DFT results

- Au3Cd (space group Pm-3m, #221), at 3 gigapascals: DFT (PBE) (remark: doubtful) average Fermi velocity 11.26 10⁵ m/s
- Cd2SSe (space group R-3m, #166), at 2 gigapascals: DFT-LDA average Fermi velocity 3.905 10⁵ m/s
- PdAg3 (space group Cmmm, #65): DFT (PBE) (remark: doubtful) average Fermi velocity 8.754 10⁵ m/s
- AuGaTe2 (space group R3m, #160): DFT (PBE) (remark: doubtful) average Fermi velocity 4.359 10⁵ m/s
- Au3In (space group P-3m1, #164): DFT (PBEsol) average Fermi velocity 9.505 10⁵ m/s
- titanium aluminide (space group Cmmm, #65): revTPSS (remark: doubtful) average Fermi velocity 3.750 10⁵ m/s
- NiCu (space group C2/m, #12): r2SCAN meta-GGA average Fermi velocity 2.432 10⁵ m/s
- AuCu3-type ThSn3 (space group Pm-3m, #221), (001) in-plane biaxial strain of -1%: DFT (PBEsol) (remark: doubtful) average Fermi velocity 5.584 10⁵ m/s
- Heusler TiCo2Sn (space group Fm-3m): r2SCAN meta-GGA average Fermi velocity 4.449 10⁵ m/s, Voigt–Reuss–Hill shear modulus 91.34 GPa, aggregate Young's modulus Y (VRH) 232.7 GPa, elastic stiffness c11 259.6 GPa, elastic stiffness c12 127.7 GPa, elastic stiffness c44 113.6 GPa
- beta-PdCu, at 3 gigapascals: r2SCAN meta-GGA average Fermi velocity 4.362 10⁵ m/s
- Fe3Co (space group Pm-3m, #221): LAK (remark: doubtful) average Fermi velocity 3.121 10⁵ m/s
- TaNbC (space group P3m1, #156): r2SCAN meta-GGA (remark: doubtful) average Fermi velocity 3.566 10⁵ m/s
- YCd (space group Pm-3m): WC average Fermi velocity 3.057 10⁵ m/s
- titanium diselenide (space group P-3m1, #164), in the unit cell of SnSe2: PBE+D3(BJ) average Fermi velocity 1.997 10⁵ m/s
- HfN (space group P63/mmc): DFT (PBEsol) (remark: doubtful) average Fermi velocity 6.514 10⁵ m/s
- L21 Co2FeGe: DFT (PBE) average Fermi velocity 3.215 10⁵ m/s, largest local spin magnetic moment μ_spin 2.892 μ_B
- Se (space group Pm-3m), +3.6% biaxial strain in the (001) plane, other dimensions held: DFT (PBE) (remark: doubtful) average Fermi velocity 14.28 10⁵ m/s, strain energy 29.20 meV/atom
- copper dialuminide (space group I4/mmm, #139): PBE+SOC (remark: doubtful) average Fermi velocity 10.26 10⁵ m/s
- ZrSi (space group F-43m), at 12 GPa: DFT-LDA average Fermi velocity 2.756 10⁵ m/s
- AuSbS2 (space group C2/m, #12): DFT-LDA (remark: doubtful) average Fermi velocity 8.153 10⁵ m/s
- Ta3Ge (space group Pm-3m): DFT-LDA (remark: doubtful) average Fermi velocity 3.525 10⁵ m/s
- PdPt3 (space group Pm-3m, #221): DFT (PBEsol) (remark: doubtful) average Fermi velocity 2.917 10⁵ m/s
- GeTiN2 (space group R-3m), at 15 GPa: r2SCAN meta-GGA average Fermi velocity 3.181 10⁵ m/s
- YHg (space group Pm-3m, #221): DFT (PBEsol) average Fermi velocity 3.300 10⁵ m/s
- CoRu (space group Cmcm, #63): DFT (PBEsol) (remark: doubtful) average Fermi velocity 2.510 10⁵ m/s
- Cd (space group Fm-3m): DFT (PBE) (remark: doubtful) average Fermi velocity 13.56 10⁵ m/s
- yttrium monotelluride (space group Fm-3m, #225), in the unit cell of LaTe: DFT (PBE) (remark: doubtful) average Fermi velocity 6.386 10⁵ m/s
- HfVN2 (space group P-6m2): PW91 (remark: doubtful) average Fermi velocity 3.149 10⁵ m/s
- Ti2MnIr (space group P4/mmm, #123): r2SCAN meta-GGA average Fermi velocity 4.080 10⁵ m/s
- hcp lanthanum (space group P63/mmc, #194), (0001)-plane biaxial strain: +1.6%, cell clamped out of plane: r2SCAN meta-GGA (remark: doubtful) average Fermi velocity 3.411 10⁵ m/s
- AuGaOTe (space group R3m, #160), at 2 gigapascals: PBE+D4 (remark: doubtful) average Fermi velocity 8.778 10⁵ m/s
- TaNbP2 (space group Pmm2, #25), +5.4% shear deformation between [001] and [010]: DFT-LDA (remark: doubtful) average Fermi velocity 3.149 10⁵ m/s